Simulation summary

Ga2Te3 (R-3c) | r2SCAN+rVV10 | E_form: -0.17 eV per atom; vs measured: Ga2Te3 (F-43m): formation enthalpy -193 kJ/mol (298 K, calorimetry)
dysprosium bismuthide (Fm-3m) | r2SCAN+rVV10 | E_form: -1.13 eV per atom; vs measured: formation enthalpy -45 kcal/mol (NaCl type)
W2Mo (Fmmm) | DFT (r2SCAN) | E_form: 0.00 eV per atom
RbSnTe3 (P-1) | r2SCAN+rVV10 | E_form: -0.55 eV per atom
Hf3TlC2 (P63/mmc) | r2SCAN+rVV10 | E_form: -0.91 eV per atom
SbS2 (C2/m) | r2SCAN+rVV10 | E_form: -0.26 eV per atom
Cu2ZnGeS4 (Pc) | r2SCAN+rVV10 | E_form: -0.56 eV per atom
V3C (P6322) | DFT (r2SCAN) | E_form: -0.32 eV per atom